compound, symmetry, theory, remark, formation energy from the elements [eV atom⁻¹]
SrCu2Se4, I41/a, SCAN+rVV10, -, -0.67
Sn3SiC, Cm, SevenNet-l3i5 (machine-learned potential), -, 0.53
MgBeSnPbP₄, Aem2, PBEsol, -, -0.11
Cs₂K₂ZrSe₄, C222, SevenNet-0+D3(BJ) (machine-learned potential), -, -1.18
Y2Au4In3, P-3m1, r2SCAN, doubtful: it includes the strain energy of another functional's geometry, -0.66
In₄ZrTe₄, P1̄, N12, -, -0.31
MgZr₃N, Pm3̄m, HSE06, -, -0.80
Sr₂PdAg, P4/mmm, SCAN, -, -0.43